DFT results

When a surface Ru atom (bonded to H, 6 Al and 4 Ru; level with the adsorbate-free surface's top heavy atom) beside reacted SiMe3(NHSiMe3) (split into C5H16NSi2 (on Ru) and CH3 (on Ru)) on clean RuAl(110) surface (coverage 1.00 per nm²) is calculated with r²SCAN ΔSCF on r²SCAN+rVV10 geometries (remark: its lab check passed, but had no case like this; its calibration, in a metal, may not carry over; other products may be lower), the binding energy Eb of the ruthenium 3d5/2 level with respect to the Fermi energy after calibration to one experimental line is 278.52 eV. When a surface Ru atom (bonded to 9 Ru, and to C of the adsorbate; 0.1 Å above the adsorbate-free surface's top heavy atom) beside intact adsorbed CO on clean (0001) surface of ruthenium (coverage 0.99 per nm²) is calculated with RPBE ΔSCF on r²SCAN+rVV10 geometries, the binding energy Eb of the ruthenium 3d5/2 level with respect to the Fermi energy after calibration to one experimental line is 279.90 eV and the ruthenium 3d5/2 core-electron binding energy shift (ΔCEBE) from the same level in the substrate is -0.10 eV.